Simulation summary

r2SCAN shifted to the HSE06 gap run on Hg7P6Br4 in P21/c, monoclinic finished: calculated optical absorption onset relative to Eg = 0.44 eV, absorption threshold for vertical transitions at α = 10 μm⁻¹ = 2.96 eV, linear absorption coefficient (direct transitions, 589 nm) = 0.00 per μm, limiting efficiency of a 0.5-micrometre-thick solar cell based on the direct absorption spectrum = 7.0 %
r²SCAN run on Y5Fe2B6 in R-3m, rhombohedral finished: cell volume per atom = 15.5 Å³ per atom
r2SCAN+SOC run on Sc4CoPt3 in Pmmm, orthorhombic finished: magnetocrystalline anisotropy constant = 0.22 MJ/m³, magnetocrystalline energy = 0.19 meV per magnetic atom
r²SCAN run on Ta2V4C3S3 in C2/c, monoclinic finished: cell volume per atom = 12.4 Å³ per atom
r²SCAN run on Ca2Cu6P5 in I4/mmm, tetragonal finished: CIE L* = 70, a* value = -3, color parameter b* = -2, chroma in the CIE L*a*b* colour space = 4
r2SCAN+rVV10 run on CsNpTe2 in R-3m, rhombohedral finished: Np–Te nearest-neighbor distance = 3.18 Å, Cs–Te nearest-neighbor distance = 3.80 Å
r2SCAN+rVV10 run on RbKGeI4 in I4mm, tetragonal finished: hole effective mass in the ab plane = 0.080 mₑ
r2SCAN+rVV10 run on Sr2SbH in P4/nmm, tetragonal finished: hole effective mass in the ab plane = 0.64 mₑ, c-axis hole effective mass = 0.82 mₑ